Computed values

HF₂⁻-mediated Ta–O bond scission in the Ta₂O₅ model cluster TaO(OH)₂-OTaO(OH)₂ in water, 3 additional explicit water molecules, 1 M etchant, pathway in which the metal first binds the incoming group | ωB97M-V/SMD//B3LYP-D4 (remark: this method missed its lab check; includes the metal's uptake of water; the metal may hold too few waters; forms with a further bridge, which can be much lower, were left out) | E_rel(Int3) vs. separated reactants, bond unbroken, new non-aqua group on the metal: -241.8 kJ/mol | fourth transition-state electronic energy relative to separated reactants (2×H transfer): -178.9 kJ/mol | electronic energy of the fourth intermediate relative to the separated reactants (with the bond whole and a new group other than water on the metal): -218.2 kJ/mol | Eel(TS5, Ta–O cleavage) − Eel(separated reactants): -176.9 kJ/mol
Si-N cleavage at Si(NH₂)₂-NH in the silicon nitride ring model Si(NH₂)₂NH(SiH₂NH)₃ by HF + H₃O⁺ (aq), 3 additional explicit water molecules, 1 M preassociated etchant, associative pathway | ωB97M-V/SMD//B3LYP-D4 (remark: this method missed its lab check) | electronic energy change from the isolated reactants to intermediate 3 (adduct): -168.4 kJ/mol | electronic energy of the fourth transition state relative to the separated reactants (Si-F forms): -131.9 kJ/mol | ΔE(INT4, adduct) vs. separated reactants: -226.5 kJ/mol | Eel(TS5, Si–N cleavage) − Eel(separated reactants): -177.3 kJ/mol | electronic energy of the post-reaction complex with respect to the separated reactants: -231.8 kJ/mol